DFT results

* Nb5Ag3 (Cmm2), on the lattice of W5Ag3: GGA-PBEsol electronic density of states near the Fermi level (within about 0.2 eV) 0.756 states/eV per atom